Computed values

We ran r2SCAN+rVV10 shifted to the HSE06 gap on Cu$_{3}$CsS$_{2}$ (P$\bar{3}$m1, trigonal) and found that its long-wavelength limit of the optical refractive index n$_{∞}$ is 2.20, its optical dielectric constant is 4.86, its index of refraction at 589 nm is 2.40, its Δn (long-wavelength limit) is 0.261, its birefringence at 589 nm is 0.435 and its Abbe no. is 6.1.
We ran r2SCAN+rVV10 on La$_{2}$LiCsTe$_{4}$ (Cmcm, orthorhombic) and found that its minimum Li–Te interatomic distance is 2.74 Å, its minimum La–Te interatomic distance is 3.19 Å and its minimum Cs–Te interatomic distance is 3.74 Å.
When BiBa$_{3}$RbO$_{6}$ (R$\bar{3}$c, rhombohedral) is calculated with r²SCAN, the 6p-projected electron count per Bi site in the occupied bands is 1.2, the mean energy of the filled bismuth 6p states measured from the valence band edge is -3.03 eV, the 2p-projected electron count per O site in the occupied bands is 5.2 and the mean energy of the filled oxygen 2p states measured from the valence band edge is -1.03 eV.
When Ti$_{4}$SnC$_{2}$Bi (P$\bar{6}$m2, hexagonal) is calculated with r²SCAN, the atomic volume is 15.4 Å3/atom.
We ran r²SCAN on Sn$_{5}$PtCa$_{3}$ (P$\bar{6}$2m, hexagonal) and found that its absorptive part of the interband relative permittivity at 3 eV is 11 and its absorptive part of the interband relative permittivity at 5 eV is 6.5.
We ran r2SCAN+rVV10 on Sn$_{5}$Sb$_{4}$Te (Immm, orthorhombic) and found that its lightness in the CIE L*a*b* color space is 91, its a* value is 0.00, its CIELAB b* is -2 and its chroma in the CIE L*a*b* colour space is 2.
We ran r2SCAN+SOC on SrGeOS (Pbcm, orthorhombic) and found that its bandgap (r2SCAN, SOC included) is 2.53 eV.
We ran r²SCAN on Al$_{3}$Ho$_{2}$Ge$_{4}$ (Cmce, orthorhombic) and found that its elastic stiffness C11 is 98.4 GPa, its elastic stiffness C12 is 54.0 GPa, its elastic stiffness C13 is 70.6 GPa, its elastic stiffness C22 is 161 GPa, its elastic stiffness C23 is 62.3 GPa and its elastic stiffness C33 is 133 GPa.
When C$_{20}$H$_{14}$N$_{6}$PdS$_{4}$ (P$\bar{1}$, triclinic) is calculated with r2SCAN+rVV10, the shear modulus is 5.0 GPa, the modulus of elasticity is 13.5 GPa, the Poisson's ratio is 0.34, the D$_{calc}$ is 1.85 g/cm^3, the K is 12.8 GPa and the universal anisotropy is 8.9.
When Sn$_{3}$Co$_{2}$La$_{9}$ (P$\bar{3}$m1, trigonal) is calculated with r²SCAN, the minimum La–Co interatomic distance is 2.59 Å and the minimum La–Sn interatomic distance is 3.67 Å.
We ran r2SCAN+rVV10 on Sn$_{2}$PbCaS$_{4}$ (P2/m, monoclinic) and found that its minimum Ca–S interatomic distance is 2.86 Å, its minimum Sn–S interatomic distance is 2.87 Å and its minimum Pb–S interatomic distance is 2.95 Å.
When FeZrBC (P4/nmm, tetragonal) is calculated with r²SCAN, the absorptive part of the interband relative permittivity at 0.5 eV is 33, the absorptive part of the interband relative permittivity at 0.75 eV is 41, the absorptive part of the interband relative permittivity at 1 eV is 49, the absorptive part of the interband relative permittivity at 1.25 eV is 45, the absorptive part of the interband relative permittivity at 1.5 eV is 28 and the absorptive part of the interband relative permittivity at 2 eV is 23.